Within r²SCAN, a Si dangling bond (backed by three Si, a model of the Pb1 centre) near the interface of SiO<sub>2</sub>/Si(001) (0.6 Å into the Si from interface 2, total charge 0, reaction: Si-H + HCl → Si-Cl + H2) (remark: one path at one site in one model; not checked against measurements) is found to have a forward barrier of 1.02 eV, a reverse barrier of 1.66 eV and a reaction energy (final less initial state) of -0.64 eV.

a silicon dangling bond with three oxygen back bonds near the interface between SiO<sub>2</sub> and the polar surfaces of 4H-SiC (4.6 Å into the amorphous SiO2 from interface 1, the Si face, (0001), of 4H-SiC against SiO2, total charge 0, reaction: Si-F + H2O → Si-OH + HF) was studied in HISS (remark: one path at one site in one model; the bonds that change differ from those named; an end point may not be fully relaxed; not checked against measurements), where its forward barrier equals 1.66 eV, its reverse barrier equals 1.25 eV and its reaction energy (final less initial state) equals 0.41 eV.

Within HSE06, ordinary oxygen site in the vicinity of the interface of amorphous Al<sub>2</sub>O<sub>3</sub> on amorphous InGaZnO<sub>4</sub> (2.0 Å into the amorphous Al2O3 from interface 1, total charge +1, reaction: O-H → H on another O, sought towards the channel's middle) (remark: one path at one site in one model; not checked against measurements) is found to have a forward barrier of 0.11 eV, a reverse barrier of 0.40 eV and a reaction energy (final less initial state) of -0.29 eV.

an As DB (AsGaIn back-bonded) near Al<sub>2</sub>O<sub>3</sub>/In<sub>0.5</sub>Ga<sub>0.5</sub>As(001) with As termination (1.3 Å into the In0.5Ga0.5As from interface 1, the upper As-terminated (001) face of In0.5Ga0.5As against Al2O3, total charge 0, reaction: As• + H2 → As-H + H) was studied in HISS (remark: one path at one site in one model; the dangling bond's spin starts on another atom; the released atom ends up bonded, not free; the reactants have a lower arrangement; not checked against measurements), where its forward barrier equals 1.20 eV.

a regular Zn-O bond near the interface of amorphous SiO2 on amorphous InGaZnO4 (0.6 Å into the amorphous SiO2 from interface 1, total charge 0, reaction: Zn-O + H2O → Zn-OH + H-O) was studied in HISS (remark: one path at one site in one model; the bonds that change differ from those named; not checked against measurements), where its forward barrier equals 2.08 eV, its reverse barrier equals 0.32 eV and its reaction energy (final less initial state) equals 1.76 eV.

an N DB with three Ga back bonds near the Si3N4/GaN interfaces on the polar faces (0.9 Å into the GaN from interface 2, the N face, (000-1), of GaN against Si3N4, total charge 0, reaction: N-H → bare N + H on a nearby anion) was studied in HSE06 (remark: one path at one site in one model; not checked against measurements), where its forward barrier equals 0.49 eV, its reverse barrier equals 0.34 eV and its reaction energy (final less initial state) equals 0.14 eV.

Within LC-ωPBE, a Si dangling bond with three Si back-bonds near the SiO<sub>2</sub>/Si<sub>0.75</sub>Ge<sub>0.25</sub>(001) interface, the Si<sub>0.75</sub>Ge<sub>0.25</sub> strained to Si (0.8 Å into the Si0.75Ge0.25 from interface 2, total charge 0, reaction: Si• + HCl → Si-Cl + H) (remark: one path at one site in one model; the released atom ends up bonded, not free; not checked against measurements) is found to have a forward barrier of 0.70 eV, a reverse barrier of 1.58 eV and a reaction energy (final less initial state) of -0.88 eV.